crystal	space group	system	theory	remark	ΔE_sub [eV]
BaTeS3	Pnma	Pb substituting for Ba, 1 in 8	HSE06	-	4.30
YAg2Al	Fm-3m	Au substituting for Ag, 1 in 32	r2SCAN+D3(BJ)+SOC	-	-0.93
RbMgCrF6	P312, no. 149	Mn atom occupying a Cr lattice site (MnCr), 1 out of 6	r2SCAN	-	1.26
Ag2O3	Fdd2, no. 43	Pb atom occupying an Ag lattice site (PbAg), 1 out of 12	PBEsol	-	-2.25
L12 PtNi3	-	Mo atom occupying a Pt lattice site (MoPt), 1 out of 8	r2SCAN	-	1.06
SrY2Ag2Al7	R-3m	Cd substituting for Al (7-fold site), 1 in 28	r2SCAN	-	0.48
Pd3Se4	R-3m	P substituting for Se (site 1 of 2), 1 in 16	r2SCAN	doubtful: it includes the strain energy of another functional's geometry	0.76
MgMn2Pd5	C2/m, no. 12	Ag atom occupying a Pd lattice site (AgPd) (next to 2 Mg, 4 Mn and 6 Pd), 1 out of 20	HSE06	doubtful: it includes the strain energy of another functional's geometry	0.95
LaCu2BiO2Se2	P4mm	Sb substituting for Bi, 1 in 4	r2SCAN	-	0.26
TaCoCuAl	F-43m, no. 216	Rh atom occupying a Co lattice site (RhCo), 1 out of 8	PBEsol	-	-0.51
HfV2B6	P-31m, no. 162	Al atom occupying a B lattice site (Al_{B}), 1 out of 18	PBEsol	-	4.10
TiPo	P63/mmc, no. 194	Mn atom occupying a Ti lattice site (MnTi), 1 out of 18	PBEsol	-	1.00
Sr10Si10O	C2/m, no. 12	Ca atom occupying a Sr lattice site (CaSr) (14-fold site), 1 out of 20	HSE06	-	-0.47
orthorhombic PtSi	-	Ag atom occupying a Pt lattice site (AgPt), 1 out of 16	r2SCAN+rVV10	-	2.42
TiTa2V3C3	P3m1, no. 156	Mn atom occupying a vanadium lattice site (Mn_{V}) (site 1 of 3), 1 out of 12	r2SCAN	-	0.67
HfSe3	P21/m, no. 11	In atom occupying a Se lattice site (InSe) (site 2 of 3), 1 out of 24	r2SCAN+D3(BJ)	doubtful	0.36